reaction Mo((CH3)3CN)2(N(CH3)2)2(g) + 16/3 O3(g) → Mo(s) + 12 CO(g) + 15 H2(g) + 4 NO(g) | optB88-vdW//rev-vdW-DF2 (remark: this method missed its lab check, putting depositions too far uphill) | ΔE_elec of reaction: -7.59 eV | reaction free energy at 200 °C with each gas at 1 bar: -27.60 eV | reaction free energy at 300 °C with each gas at 1 bar: -31.02 eV | reaction free energy at 400 °C with each gas at 1 bar: -34.45 eV